Simulation summary

NiZn8 (#139); LDA; calculated band gap E_g: 0.00 eV
LaCr2Si2C (#123); HSE06 (remark: without LO-TO splitting); ω_max(Γ): 501 1/cm
ordered TiTaSe0.5S0.5 (#74); rVV10; ΔE_f: -0.82 eV/atom
Pd2PtCu (P4/mmm); N12; average volume per atom: 14.1 A^3/atom
TaMoRu4Rh2 (P4/mmm); PBEsol; bulk resistivity at room temperature: 14.2 μΩ-cm
Mg2BeHgZn2Te3S3 (#1); HSE06; calculated band gap E_g: 2.11 eV
Li2CaMgBr5Cl (P1); r2SCAN; mean Br–neighbor distance (4 nearest neighbors): 2.777 angstrom
FrMnBr3 (#194); PBEsol (remark: not the ground state); ΔE_f: -1.30 eV/atom
TaV2 Laves phase (#227); r2SCAN+rVV10; electronic density of states near the Fermi level (within about 0.2 eV): 1.561 states/eV per atom
TaW3V4Ge4 (#107); PBEsol; average volume per atom: 14.4 A^3/atom
MgYAlPb2 (#156); HSE03; calculated band gap E_g: 0.00 eV
TiNi3Cu2 (#123); LDA; average volume per atom: 11.1 A^3/atom
ordered CuGa0.5Al0.5Se0.5S1.5 (#1); HSE06; calculated band gap E_g: 2.38 eV
MgZrPtAg (#216); PBEsol; lowest optical-branch frequency at the BZ center (negative for an imaginary mode): 74.03 1/cm; λ_e-ph: 0.712; 300 K electron mean free path: 2.767 nm
SrBe2PAs (#107); r2SCAN; hole effective mass m_h* harmonically averaged over directions: 0.233 m0
Th2NAsO (#156); HSE06; calculated smallest direct gap: 1.713 eV
NbP2 (C2/m), +1% biaxial strain in the (001) plane; r2SCAN+D3(BJ); energy difference ΔE with respect to the unstrained lattice: 3.193 meV/atom; half-trace of the in-plane stress tensor (compression negative): 3.178 GPa
Li5HF4 (R-3m), +3% biaxial strain in the (0001) plane, other dimensions held; r2SCAN; energy difference ΔE with respect to the unstrained lattice: 7.391 meV/atom; half-trace of the in-plane stress tensor (compression negative): 4.633 GPa
Ga2Al4N5As (#8); HISS (remark: doubtful); calculated band gap E_g: 0.60 eV
SnHgSe2 (#160); PET-MAD-S 1.6 (machine-learned potential); elastic constant C11: 63.59 GPa; elastic constant C12: 30.95 GPa; elastic constant C13: 38.22 GPa; elastic constant C33: 90.71 GPa; elastic constant C44: -14.35 GPa
CaMo2O4 (#141); r2SCAN; ΔE_f: -2.20 eV/atom
Mg2NbIn (P4/mmm); LDA; average volume per atom: 18.5 A^3/atom
Ba2CN2BrI (#8), at p = 3 GPa; HSE06; calculated band gap E_g: 4.96 eV
Sr2PtH4 (#139), (001)-plane biaxial strain: -2%; HSE06 (remark: without LO-TO splitting); ω_max(Γ): 2051 1/cm